Formula, Space group, Theory, Intensity reflection coefficient at 450 nm [%], Intensity reflection coefficient at 550 nm [%], Intensity reflection coefficient at 633 nm [%], Intensity reflection coefficient at 650 nm [%]
Ca3Pd4Al2, C2/m, r2SCAN meta-GGA, 46, 58, 66, 68
CaMg2In9, P4/mmm, r2SCAN meta-GGA, 84, 86, 88, 88
ordered W0.75Mo0.25, P4/mmm, r2SCAN meta-GGA, 53, 56, 56, 56
Sr3Ga8, Immm, r2SCAN meta-GGA, 52, 51, 56, 56
CaSb2P, P4mm, r2SCAN+rVV10, 45, 40, 36, 38
In3Ga2Sn3, P-1, r2SCAN meta-GGA, 82, 82, 82, 82
Sc3Pt5, Cmmm, r2SCAN meta-GGA, 50, 49, 55, 56
Ti2ZnGa3, Cmmm, r2SCAN meta-GGA, 50, 49, 50, 50
MoP2 (molybdenum diphosphide), Cmc2_1, r2SCAN meta-GGA, 47, 48, 47, 47
BaPdInGe2, I4mm, r2SCAN meta-GGA, 45, 55, 60, 61
Zr2CrZn, P4/mmm, r2SCAN meta-GGA, 50, 52, 54, 55
LaMg2Au4In, R-3m, r2SCAN meta-GGA, 66, 65, 62, 62
Hf4MoS, C2/m, r2SCAN meta-GGA, 50, 54, 53, 53
MoCrMnGa, F-43m, r2SCAN meta-GGA, 52, 51, 53, 51
Y2PtSi3, Fmmm, r2SCAN meta-GGA, 47, 48, 47, 46
Mg5AgGa6, Immm, r2SCAN meta-GGA, 76, 75, 69, 68